Calculated properties

| crystal | system | method | remark | number of s electrons gained within the atom's sphere on introducing the defect |
|---|---|---|---|---|
| low-density amorphous InGaZnO₄ (5.24 g/cm³) | In atom (with a share of the trapped electrons; neighbours O at 2.19, 2.22, 2.25 and 2.42 Å; nearest metal In at 2.93 Å; 1.65 Å from the defect) at an O vacancy (charge 0; the missing O was bonded to 2 In and 1 Zn; nearest metals In at 1.6 Å, In at 1.7 Å, Zn at 2.2 Å, Ga at 3.2 Å and Zn at 3.3 Å) | DFT-r2SCAN | a learned potential made the glass | 0.14 |